## the reaction Al(N(CH3)2)(dmap)* → Al(dmap)* + N(CH3)2* on Al/Ni-terminated NiAl(110), dmap: 1-dimethylamino-2-propoxide
rev-vdW-DF2 results
remark: this method missed its lab check
reaction barrier measured from the adsorbed reactant: 1.05 eV